Simulation summary

At the DFT-PBEsol level, a neutral Se-site vacancy (site 1 of 4) in a sheet of Sn3GeS4Se4 (36-atom cell) (remark: doubtful) shows a valence band maximum below the vacuum level of 5.5 eV.
At the optPBE-vdW level, a (110)-oriented surface of orthorhombic PdAu3In in Cmcm, #63 (8.0 Å film) shows a DOS within ~0.2 eV of EF of 0.377 states/eV per atom.